| crystal | space group | functional | result | measured |
|---|---|---|---|---|
| Ba2AgGa7 | P-4m2 | r2SCAN | mass per unit volume 6.40 g/cm3; energy relative to competing phases 7 meV/atom; energy of cohesion 3.15 eV atom⁻¹; total DOS at the Fermi energy 0.34 per eV per atom | - |
| hexagonal InGaTeSe | P-6m2 | r2SCAN | mass per unit volume 5.18 g/cm3; energy relative to competing phases 26 meV/atom; energy of cohesion 3.07 eV atom⁻¹ | - |
| tetragonal CuMg2BS4 | I-4 | r2SCAN | mass per unit volume 2.90 g/cm3; energy relative to competing phases 71 meV/atom; energy of cohesion 4.14 eV atom⁻¹ | - |
| monoclinic Cu3MgNi4V16O48 | C2 | HSE06 | mass per unit volume 3.54 g/cm3; energy relative to competing phases 6 meV/atom | - |
| monoclinic SiS2 | P21/c | r²SCAN+rVV10 | mass per unit volume 2.24 g/cm3; energy relative to competing phases -427 meV/atom; energy of cohesion 4.40 eV atom⁻¹ | SiS2 (Ibam): cohesive energy 4.21 eV per atom (heats of formation); SiS2 (orthorhombic, Ibam): density 2.04 g/cm³ |
| D022 TaNi3 | I4/mmm | r2SCAN | mass per unit volume 12.35 g/cm3; energy relative to competing phases -73 meV/atom; energy of cohesion 5.82 eV atom⁻¹; total DOS at the Fermi energy 0.36 per eV per atom | - |
| Sr2Zn3As2O2 | I4/mmm | r²SCAN+rVV10 | mass per unit volume 5.90 g/cm3; energy relative to competing phases -12 meV/atom; energy of cohesion 3.81 eV atom⁻¹ | - |
| CaSb2S2F4 | I4/mmm | r2SCAN | mass per unit volume 4.97 g/cm3; energy relative to competing phases 121 meV/atom; energy of cohesion 3.96 eV atom⁻¹ | - |
| CuAu-ordered In0.5Ga0.5Sb | P-4m2 | r²SCAN+rVV10 | mass per unit volume 5.64 g/cm3; energy relative to competing phases 17 meV/atom; energy of cohesion 3.00 eV atom⁻¹ | - |
| Fe5SiB2 | I4/mcm | r2SCAN | mass per unit volume 6.92 g/cm3; energy relative to competing phases -3 meV/atom; energy of cohesion 5.31 eV atom⁻¹; total DOS at the Fermi energy 0.52 per eV per atom | - |
| hexagonal YbRe3O12 | P63/m | r2SCAN | mass per unit volume 5.87 g/cm3; energy relative to competing phases -100 meV/atom; energy of cohesion 5.73 eV atom⁻¹ | - |
| cubic BaSrInNbO6 | F-43m | r2SCAN | mass per unit volume 6.27 g/cm3; energy relative to competing phases 23 meV/atom; energy of cohesion 5.83 eV atom⁻¹ | - |